Calculations on a surface Hf atom (bonded to 6 O, and to As of the adsorbate; 1.1 Å below the adsorbate-free surface's top heavy atom) beside intact adsorbed AsH3 on bare monoclinic HfO2(-111) (coverage 0.76 per nm²) with r2SCAN ΔSCF on r2SCAN+rVV10 geometries (remark: its lab check passed, but had no case like this; its calibration, in a metal, may not carry over; less sure for a transition metal in a compound) yield a core-level Hf 4f7/2 binding energy (from the vacuum level of the adsorbate-free surface, calibrated to one measured line) of 21.76 eV.